Simulation summary

Ta4N3 (I4/mmm), H trapped at a vacancy of N, the lowest of the inequivalent N sites, H next to 6 Ta
functional: PBEsol on rescaled r²SCAN geometries
remark: not checked against measurements; a site further from the vacancy may bind it more
interstitial H–vacancy binding energy without zero-point correction (positive = attractive): -0.16 eV
energy released when the vacancy captures an interstitial H atom (positive if exothermic, with r²SCAN zero-point correction): -0.20 eV

Nb4N3 (I4/mmm), H trapped at a vacancy of Nb, the lowest of the inequivalent Nb sites, H next to 5 Nb
functional: r²SCAN
remark: not checked against measurements
interstitial H–vacancy binding energy without zero-point correction (positive = attractive): 0.20 eV
ZPE-corrected binding energy of interstitial hydrogen to the vacancy (positive for attraction): 0.21 eV